First-principles data

r²SCAN predicts that tetragonal Ga$_3$BP$_4$ (P-4m2) (+2.25% isotropic strain within the (001) plane) has a volume of 18.4 Å³/atom.
r²SCAN predicts that tetragonal Al$_2$Rh$_3$Mo (P4/mmm) has a volume of 13.6 Å³/atom.